Simulation summary

* Pt<sub>4</sub>CuGa(100) slab in C2/m, t<sub>film</sub> = 16.5 Å: DFT-r2SCAN mean nearest-neighbour (NN) spacing 2.604 angstrom, geometric slab thickness excluding atomic radii 14.42 angstrom, closest atom–atom distance 2.565 angstrom
* TiMnFePt(110) slab in F-43m, t<sub>film</sub> = 4.2 Å: DFT-PBEsol (remark: doubtful) mean nearest-neighbour (NN) spacing 2.325 angstrom, geometric slab thickness excluding atomic radii 2.283 angstrom, closest atom–atom distance 2.134 angstrom